First-principles data

scalar-relativistic LDA predicts that a two-atom system of uncharged Ni and Sb in free space (lowest electronic state found, spin-unrestricted) (remark: unlike r2SCAN's) has a net number of unpaired electrons at 2.2 Å of 1. DFT-HSE06 gives a Si dangling bond (backed by three O) with added H near the interface of nitrided SiO2 on Si0.75Ge0.25(110) strained to Si (6.1 Å into the amorphous SiO2 from interface 1) (remark: one site in one model; a lower structure may be missing; this method missed its lab check) a binding energy (positive if bound) relative to interstitial H 5.3 Å into the amorphous SiO2 (Fermi level at the VBM of Si0.75Ge0.25) of 2.72 eV, a binding energy (positive if bound) relative to interstitial H 5.3 Å into the amorphous SiO2 (Fermi level at mid-gap of Si0.75Ge0.25) of 3.26 eV and a binding energy (positive if bound) relative to interstitial H 5.3 Å into the amorphous SiO2 (Fermi level at the CBM of Si0.75Ge0.25) of 3.09 eV. ωB97M-V//ωB97X-D3(BJ) gives the gas-phase dissociative electron attachment e⁻ + ZrH2F → ZrH2⁻ + F (remark: not checked against measurements) a thermodynamic threshold energy at 0 K of 6.23 eV. LAK with a full core hole on r2SCAN geometries gives an O atom (of a hydroxyl; neighbours Ga at 2.02 Å (which has 5 O), Zn at 2.02 Å (5 O), Ga at 2.08 Å (5 O); H at 0.970 Å; 0.97 Å from the defect) at interstitial H (charge +1; as a hydroxyl; nearest metals Ga at 2.4 Å, Ga at 2.7 Å, Zn at 2.7 Å, Ga at 2.8 Å and Ga at 3.2 Å) in amorphous InGaZnO4 (remark: such values missed their lab check; a learned potential made the glass; includes a lasting rearrangement of the glass) a ΔE_onset (O K-edge XAS, relative to the same atom without the defect) of 1.36 eV and an O K-edge XANES centroid shift (same atom, with defect minus without) of 0.87 eV. HISS gives interstitial H near the interface of nitrided SiO2 on 4H-SiC(11-20) (1.5 Å into the amorphous SiO2 from interface 2, bonded to 1 N at charge +1, bonded to 1 Si at charge -1, Fermi level at the VBM of 4H-SiC, against H2 molecules) (remark: one site in one model; not checked against measurements) a ΔHf (q = -1) of 3.97 eV. r2SCAN+rVV10//rev-vdW-DF2 predicts that the surface reaction CH2CN(ads) + O(ads) → CHCN(ads) + OH(ads) on Cu(111) (remark: the same calculation in rev-vdW-DF2 missed its lab check) has a barrier height from the separately adsorbed reactants of 0.76 eV. RPBE on r2SCAN geometries predicts that vacancy-mediated Cu diffusion in cubic tantalum(IV) carbide (TaC) [Fm-3m] (on C's site, paired with a vacancy of C) (remark: not checked against measurements; activation energies built on it missed their lab check) has an activation energy for migration in three dimensions of 2.65 eV and a highest saddle-point energy for solute jumps, relative to the most stable solute–vacancy pair of 2.59 eV. r2SCAN-D4//ωB97X-D3(BJ) predicts that the gas-phase dissociation SiHMe3 → SiHMe2 + CH3 (remark: not checked against measurements) has a BDE at 0 K of 3.57 eV. r2SCAN+rVV10 predicts that the reaction O-SiH2(NEt2)* + NH2 → O-SiH(NEt2)* + NH3 (hydrogen abstraction by a radical; following O-H* + SiH2(NEt2)2 → O-SiH2(NEt2)* + HNEt2; the grafted Si is bonded to one O of the surface) on α-cristobalite SiO2(101) with 4.9 single silanols per nm² (1.63 nm² cell) (remark: charges from the smooth valence density) has a Bader partial charge q of the Si reaction center in the transition state of 2.81 e, a Bader partial charge q of the H reaction center in the transition state of -0.43 e and a Bader partial charge q of the N reaction center in the transition state of -1.01 e. DFT-r2SCAN gives a Zn atom (bonded to 5 O; 2.63 Å from the defect) at interstitial H (charge -1; as a hydroxyl; nearest metals Ga at 2.4 Å, Ga at 2.6 Å, Zn at 2.6 Å, In at 2.7 Å and In at 2.8 Å) in amorphous multicomponent oxide with In, Ga and Zn cations in a mole ratio of 5:1:3 (remark: not checked against measurements; a learned potential made the glass; it may ionize in a larger cell; metals trap two of the electrons, and in HSE06 such forms are almost never as stable as charge +1; includes a lasting rearrangement of the glass; without the cell's charged background, about 0.2 eV higher per unit of positive charge; with the core hole its sign may differ) an initial-state contribution to the Zn 1s binding energy shift from the average over Zn atoms in the defect-free film of 0.21 eV and a ΔEB(Zn 1s, initial state) with respect to the same site in the defect-free cell of 0.59 eV. r2SCAN+rVV10//PBE0-D3(BJ) predicts that the gas-phase reaction AlH2(N(CH3)2) → AlH2(CH3NCH2) + H (remark: not checked against measurements) has an enthalpy change for the reaction at 298 K of 357.0 kJ mol⁻¹. r2SCAN+rVV10 gives PH3 adsorbed on bare wurtzite-phase ZnO(10-10) (coverage 0.75 per nm², intact) a shortest P(adsorbate)-Zn(surface) bond length of 2.38 Å and a largest change in d(P–H) from the free to the adsorbed molecule of -0.015 Å. rev-vdW-DF2 on r2SCAN+rVV10 geometries gives the reaction Si-O + H2 → Si-H + H-O of one molecule with one Si-O bond in amorphous SiOCN with 11% H (modelled as Si40O40N18C10H14) (at one 1.66 Å bond picked for a low product, with the attacked Si bonded to 2 O, 1 N and 1 C, and the leaving O to 2 Si at an angle of 172° to the bond) (remark: barely checked against measurements; the glass is a bond-switching model; probably about 0.2 eV too low, to judge by coupled cluster on molecules) a barrier height ΔE‡ relative to the infinitely separated molecule and glass of 2.17 eV and an activation energy relative to the molecule's lowest-energy state next to the bond of 2.10 eV. DFT (LDA) gives Y- and F-doped o-ZrO2 (Pca2₁), Y on 12.5% of cation sites and F on 6.25% of anion sites (stress-free, one quasi-random Zr28Y4O60F4 cell, single domain, axis 1 the long one and 3 along the polarization as counted from fluorite) (remark: not checked against measurements) an elastic constant C44 of 80 GPa, an elastic constant C55 of 84 GPa and an elastic constant C66 of 115 GPa. scalar-relativistic MP2 gives an isolated pair of neutral Ne and Al atoms (lowest electronic state found, relative to the separate atoms) (remark: not checked against measurements) a potential energy of interaction with the atoms 0.9 Å apart of 51.99 eV, a potential energy of interaction with the atoms 1 Å apart of 31.01 eV, a potential energy of interaction with the atoms 1.1 Å apart of 18.87 eV, a potential energy of interaction with the atoms 1.2 Å apart of 11.78 eV, a potential energy of interaction with the atoms 1.3 Å apart of 7.601 eV and a potential energy of interaction with the atoms 1.4 Å apart of 5.085 eV. ωB97M-V//ωB97X-D3(BJ) predicts that the gas-phase electron-impact dissociative ionization SnHBr3 + e⁻ → H⁺ + SnBr3 + 2e⁻ (remark: not checked against measurements) has a thermodynamic threshold energy at 0 K of 16.28 eV. DFT-r2SCAN predicts that cubic cerium(IV) oxide (CeO2) [Fm-3m] (fluorite-type structure, in shear on (111) along [11-2], other stresses relaxed) has a strain normal to the shear plane at 1.4% shear strain of 0.0 %, a strain normal to the shear plane at 3.5% shear strain of 0.1 %, a strain normal to the shear plane at 7% shear strain of 0.6 %, a strain normal to the shear plane at 10.5% shear strain of 1.2 %, a strain normal to the shear plane at 14% shear strain of 2.0 % and a strain normal to the shear plane at 17.5% shear strain of 2.8 %. scalar-relativistic r2SCAN predicts that a two-atom system of uncharged Mn and Kr in free space (lowest electronic state found, spin-unrestricted) has a net number of unpaired electrons at 0.25 Å of 1, a net number of unpaired electrons at 0.3 Å of 1, a net number of unpaired electrons at 0.35 Å of 3, a net number of unpaired electrons at 0.4 Å of 3, a net number of unpaired electrons at 0.45 Å of 3 and a net number of unpaired electrons at 0.5 Å of 3. DFT-HSE06 gives a regular Si-O bond near the interface of SiO2 on Si(001) (0.7 Å into the amorphous SiO2 from interface 1, total charge 0, reaction: among the atoms of Si-O + H2, a step that breaks H-H and forms Si-H and O-H) (remark: one path at one site in one model; not checked against measurements) a relative energy of the initial state (zero: separated neutral site and H2 gas molecule) of 0.36 eV and a FS energy referenced to the separated reactants, neutral site and gas-phase H2 of 1.94 eV. r2SCAN + transition-state theory with r2SCAN vibrations gives interstitial Si in ScSi [Cmcm] (remark: this method missed its lab check on diffusion in compounds; a lower path may exist) a log10(D_defect,b / cm² s⁻¹) at 300 °C of -16.5. DFT-PBEsol gives beryllium and hafnium co-doped AlN, rocksalt phase, at 4.17% and 4.17% of the cation sites, respectively (stress-free, one quasi-random Al44Be2Hf2N48 cell) (remark: not checked against measurements) an a lattice parameter of 4.073 Å. HSE06-D3(BJ)//r2SCAN+rVV10 with a ωB97M-V cluster correction predicts that the etch step (*Ge)2(*GeH)Si(OH) + HCl(g) → (*Ge)2(*GeH)SiCl + H2O(g) (HCl replacing OH) on Si0.5Ge0.5(100), with OH on each dimer's Si and H on its Ge, on alternate sides of the row (at the Si that starts bonded to O at 1.66, Ge at 2.39, Ge at 2.39 and Ge at 2.46 Å, whose 1.66 Å bond breaks, 1.22 nm² cell) (remark: not checked against measurements; one random arrangement of the alloy) has an E_ads of the reactant (negative if bound) of -0.41 eV, an overall reaction energy (isolated reactants to isolated products) of -0.23 eV, a reaction energy from separated reactants to adsorbed products of -0.63 eV and an E_des of the gaseous product of 0.41 eV. DFT-r2SCAN gives O vacancy in the vicinity of the a-InGaZnO4/a-SiO2 interface (0.7 Å into the amorphous InGaZnO4 from interface 2, total charge +1, reaction: H in the O vacancy → the vacancy + H on a nearby anion) (remark: one path at one site in one model; the reactants have a lower arrangement; not checked against measurements) an energy barrier from the initial state to the transition state of 1.27 eV. rev-vdW-DF2//r2SCAN+rVV10 predicts that the reaction SiH2Cl2(g) + H* → SiH2Cl* + HCl(g) (exchange with a surface group; the two bonds swap partners) at a surface Ge atom on (2×1) phase of H-covered Ge(001) (2.56 nm² cell) (remark: not checked against measurements) has a forward reaction barrier from the adsorbed state of 1.53 eV, a transition state energy with respect to the isolated reactants of 1.27 eV, a reverse barrier from the adsorbed products of 1.01 eV and an effective energy barrier including the desorption step (largest climb from any state to any later state) of 1.53 eV. DFT-r2SCAN predicts that an added Al atom in hydrogenated amorphous silicon carbide with 42% H (SiC:H) (charge +1, mean over cells) (remark: not checked against measurements; the glass is a bond-switching model; a lower path may be missing) has a barrier for 10 Å migration out of its deepest site of 3.06 eV. r2SCAN+rVV10//rev-vdW-DF2 gives the reaction Al(N(CH3)2)* + H* → Al* + HN(CH3)2* on Al-terminated RuAl(100) (remark: the same calculation in rev-vdW-DF2 missed its lab check) a barrier height from the separately adsorbed reactants of 1.70 eV. HISS predicts that H_i defect in amorphous Ga-Zn oxide, cation ratio Ga:Zn = 1:1 (remark: a learned potential made the glass; not checked against measurements; in r2SCAN it would probably ionise first at some sites; a larger cell would probably lower r2SCAN's barrier at some sites) has a standard deviation across sites of the minimum activation energy for a single hop of H from a metal to a hydroxyl, in the -1 charge state of 0.45 eV. transition-state theory with Eckart tunneling on r2SCAN-D4//ωB97X-D3(BJ) gives gas-phase ligand exchange between SiCl4 and AlH3 to form SiHCl3 and AlH2Cl (remark: not checked against measurements) a base-10 logarithm of the limiting high-pressure rate constant k∞ in cm³ molecule⁻¹ s⁻¹ at 100 °C of -13.6, a base-10 logarithm of the limiting high-pressure rate constant k∞ in cm³ molecule⁻¹ s⁻¹ at 200 °C of -13.5, a base-10 logarithm of the limiting high-pressure rate constant k∞ in cm³ molecule⁻¹ s⁻¹ at 300 °C of -13.5 and a base-10 logarithm of the limiting high-pressure rate constant k∞ in cm³ molecule⁻¹ s⁻¹ at 400 °C of -13.4. r2SCAN+rVV10 gives a surface Si atom (bonded to 4 Ni and Si, and to O of the adsorbate; 0.2 Å above the adsorbate-free surface's top heavy atom; one of 3 alike) beside intact adsorbed RuO4 on clean NiSi(010) (Pnma setting, b the shortest axis) (coverage 0.89 per nm²) (remark: the thin slab distorts; the surface is metastable, as it has a lower form; partly dissociated, with a bond stretched by over 18%; at best metastable, as a reacted form is lower) a shortest Si–Ni bond length of 2.24 Å, a length of the longest silicon–nickel bond of 2.58 Å, a Si-Si bond distance of 2.51 Å and a Si–O bond length to the adsorbate of 1.62 Å. DFT-r2SCAN predicts that Al on Si's site next to N on Si's site in diamond cubic Si [Fd-3m] (charge 0, C3v symmetry, atom: the defect's N, with 3 Si and 1 Al as neighbours) has a largest principal self-force constant with all other atoms frozen of 10.8 eV/Å², an intermediate principal value of the onsite force-constant tensor Φii (all other atoms clamped) of 10.5 eV/Å² and a lowest eigenvalue of the single-atom Hessian (all other atoms frozen) of 9.80 eV/Å². PBEsol ΔSCF on r2SCAN+rVV10 geometries predicts that a C atom (in CO; bonded to O, and to 3 W of the surface) of reacted tricarbonyl(2,3-dimethylbutadiene)ruthenium (split into C8H10O2Ru (on W) and CO (on W)) on bare W(110) (coverage 0.88 per nm²) (remark: its lab check passed, but had no case like this; other products may be lower) has a binding energy of the C 1s photoemission line (zero at the Fermi level, calibrated using one measured line) of 285.38 eV. optB88-vdW//rev-vdW-DF2 gives the reaction Ir(CH2CHCH2)3* → Ir(CH2CHCH2)2* + CH2CHCH2* on Si-terminated IrSi(011) (axes b < a < c) (remark: the same calculation in rev-vdW-DF2 missed its lab check; the barrier may be far too high, as the path may not begin at the reactant's lowest pose; DFT didn't follow the whole path) a barrier height from the adsorbed reactant to the transition state of 0.81 eV and an ETS relative to the gas-phase reactant of -1.59 eV.